Computed values

[DFT-r2SCAN] BaRh2Si2 (P21/c): formation energy = -0.96 eV/atom